Calculated properties

melt-quenched amorphous Si$_{0.63}$Al$_{0.37}$O$_{1.004}$N$_{0.541}$ | r²SCAN+rVV10 (remark: a learned potential made the glass) | density 2.823 g/cm³ | Young's modulus 150.129 GPa | mean coordination of the cations 4.102 | mean bond length 1.737 Å | formation energy -2.303 eV/atom
a-Ti$_{49}$W$_{33}$Zr$_{18}$ (at.%) | DFT-r2SCAN (remark: a learned potential made the glass) | density 9.341 g/cm³ | mean coordination 12.5 | mean bond length 2.949 Å | formation energy 0.179 eV/atom
melt-quenched amorphous (Ta$_2$O$_5$)$_{0.653}$(TiO$_2$)$_{0.347}$ | r²SCAN+rVV10 (remark: a learned potential made the glass) | density 6.844 g/cm³ | Young's modulus 95.869 GPa | mean coordination of the cations 5.587 | mean bond length 1.949 Å | formation energy -3.067 eV/atom
melt-quenched amorphous (SnO$_2$)$_{0.8}$(In$_2$O$_3$)$_{0.081}$(ZnO)$_{0.119}$ | r²SCAN+rVV10 (remark: a learned potential made the glass) | density 6.571 g/cm³ | Young's modulus 123.269 GPa | mean coordination of the cations 5.808 | mean bond length 2.078 Å | formation energy -1.735 eV/atom
melt-quenched amorphous As$_{43}$Te$_{57}$ (at.%) | r²SCAN+rVV10 (remark: a learned potential made the glass) | density 5.391 g/cm³ | Young's modulus 19.927 GPa | mean coordination 2.480 | mean bond length 2.650 Å | formation energy 0.118 eV/atom
Hf-Nb-Ta-O glass (cation ratio Hf:Nb:Ta = 52:31:17) | r²SCAN+rVV10 (remark: a learned potential made the glass) | density 7.283 g/cm³ | Young's modulus 106.508 GPa | mean coordination of the cations 5.962 | mean bond length 2.037 Å | formation energy -3.292 eV/atom
melt-quenched amorphous (ZrO$_2$)$_{0.678}$(Nb$_2$O$_5$)$_{0.111}$(HfO$_2$)$_{0.211}$ | r²SCAN+rVV10 (remark: a learned potential made the glass) | density 6.100 g/cm³ | Young's modulus 122.549 GPa | mean coordination of the cations 6.368 | mean bond length 2.100 Å | formation energy -3.493 eV/atom
amorphous Ge22Ag18Te60 | r²SCAN+rVV10 (remark: a learned potential made the glass) | density 6.189 g/cm³ | Young's modulus 31.030 GPa | mean coordination 3.553 | mean bond length 2.783 Å | formation energy 0.039 eV/atom
amorphous Al52Si48 oxide | a learned potential | density 2.511 g/cm³ | number density 74.850 atoms/nm³ | mean coordination of the cations 4.155
melt-quenched amorphous Ge$_{28}$Si$_{10}$As$_{10}$Se$_{52}$ (at.%) | r²SCAN+rVV10 (remark: a learned potential made the glass) | density 4.23 g/cm³
melt-quenched amorphous Ge$_{21}$As$_7$Te$_{72}$ (at.%) | a learned potential | density 5.319 g/cm³ | number density 28.504 atoms/nm³ | mean coordination 2.638
melt-quenched amorphous (HfO$_2$)$_{0.72}$(SiO$_2$)$_{0.28}$ | r²SCAN+rVV10 (remark: a learned potential made the glass) | density 7.382 g/cm³ | Young's modulus 113.801 GPa | mean coordination of the cations 5.705 | mean bond length 2.012 Å | formation energy -3.489 eV/atom
melt-quenched amorphous Ge$_{40}$Sb$_{26}$Te$_{14}$Se$_{20}$ (at.%) | r²SCAN+rVV10 (remark: a learned potential made the glass) | density 5.40 g/cm³
melt-quenched amorphous (SiO$_2$)$_{0.765}$(Na$_2$O)$_{0.123}$(Li$_2$O)$_{0.111}$ | r²SCAN+rVV10 (remark: a learned potential made the glass) | density 2.314 g/cm³ | Young's modulus 56.837 GPa | mean coordination of the cations 4.123 | mean bond length 1.872 Å | formation energy -2.809 eV/atom
amorphous Ge29As22Sb19Te30 | r²SCAN+rVV10 (remark: a learned potential made the glass) | density 5.54 g/cm³
melt-quenched amorphous Ge$_{36}$Sb$_{12}$Te$_{25}$Se$_{27}$ (at.%) | a learned potential | density 5.162 g/cm³ | number density 33.082 atoms/nm³ | mean coordination 2.992